Calculated properties

| crystal | symmetry | case | functional | remark | result |
|---|---|---|---|---|---|
| TaGe2 | P3212 | Li substituting for Ge, 1 in 18 | SOGGA | - | mean density of states in a window of roughly ±0.4 eV centred on EF 0.302 states/eV per atom |
| Pt2Si | I4/mmm, no. 139 | gallium-on-platinum substitution, 6.25% Ga | PBEsol | - | mean density of states in a window of roughly ±0.4 eV centred on EF 0.354 states/eV per atom |
| SrAuP | I-4m2 | neutral O interstitial, 30-atom cell | r2SCAN | - | mean density of states in a window of roughly ±0.4 eV centred on EF 0.149 states/eV per atom |
| Ga4NiCa | Pmma, no. 51 | neutral calcium self-interstitial, 24-atom cell | SCAN+rVV10 | - | mean density of states in a window of roughly ±0.4 eV centred on EF 0.322 states/eV per atom |
| V3Zr2Hf3N8 | R3m, no. 160 | carbon-on-nitrogen substitution (site 3 of 8), 12.5% C | r2SCAN | doubtful: the cell's symmetry or starting geometry may have kept it from a lower structure | mean density of states in a window of roughly ±0.4 eV centred on EF 0.537 states/eV per atom |
| CuCoFe2N | P4/mmm, no. 123 | carbon-on-nitrogen substitution, 1 in 8 | r2SCAN | - | mean density of states in a window of roughly ±0.4 eV centred on EF 0.754 states/eV per atom; degree of spin polarisation around EF -63.50 %; total spin moment per cell 51.42 μ_B; maximum local spin moment 2.575 μ_B |
| Ni2Pd3CoFe2 | R3m, no. 160 | - | MGGAC | - | mean density of states in a window of roughly ±0.4 eV centred on EF 0.899 states/eV per atom; degree of spin polarisation around EF -64.47 %; maximum local spin moment 3.110 μ_B |
| PtMn3Nb2 | R-3m, no. 166 | zinc-on-platinum substitution, 1 in 4 | HISS | - | mean density of states in a window of roughly ±0.4 eV centred on EF 0.560 states/eV per atom |
| InPd3 | Pmmn, no. 59 | - | WC | - | mean density of states in a window of roughly ±0.4 eV centred on EF 0.507 states/eV per atom |
| VW3CN3 | P3m1 | neutral C vacancy, 32-atom cell | SOGGA | - | mean density of states in a window of roughly ±0.4 eV centred on EF 0.455 states/eV per atom |
| IrSr3LiO6 | R-3c, no. 167 | - | HSE06 | - | mean density of states in a window of roughly ±0.4 eV centred on EF 0.028 states/eV per atom; degree of spin polarisation around EF -99.24 %; maximum local spin moment 1.046 μ_B |
| PtSnTaS6 | P1, no. 1 | vanadium-on-tantalum substitution, 1 in 4 | rVV10 | doubtful: it relaxed to a cell whose proportions differ from the given one's by over 8% | mean density of states in a window of roughly ±0.4 eV centred on EF 0.306 states/eV per atom; degree of spin polarisation around EF 8.73 %; total spin moment per cell 2.492 μ_B; maximum local spin moment 1.798 μ_B |
| Nb2CN | P-6m2, no. 187 | neutral antisite carbon on the nitrogen sublattice, 32-atom cell | PBEsol+D3(BJ)-ATM | - | mean density of states in a window of roughly ±0.4 eV centred on EF 0.401 states/eV per atom |
| ZrHfN2 | P-6m2, no. 187 | neutral hafnium monovacancy, 48-atom cell | HISS | - | mean density of states in a window of roughly ±0.4 eV centred on EF 0.198 states/eV per atom |
| Co5Hf | F-43m, no. 216 | nickel-on-cobalt substitution (16-fold site), 1 in 20 | HSE06 | doubtful: the cells may be in different spin or electronic states, so their differences needn't come from the stated change | mean density of states in a window of roughly ±0.4 eV centred on EF 0.447 states/eV per atom; degree of spin polarisation around EF -30.59 %; total spin moment per cell 33.25 μ_B; maximum local spin moment 2.012 μ_B |
| D0c AlPt3 | - | palladium-on-aluminum substitution, 1 in 8 | r2SCAN | - | mean density of states in a window of roughly ±0.4 eV centred on EF 0.721 states/eV per atom |